DFT results

According to DFT (r2SCAN), La substituting for Zr in cubic BaZrO3 [Pm-3m] (1 in 8) has a cell parameter a of 4.245 Å, an average distance from the impurity site to the 6 nearest atoms of 2.286 Å and a ΔV<sub>atom</sub>/V<sub>atom</sub> of 2.760 %.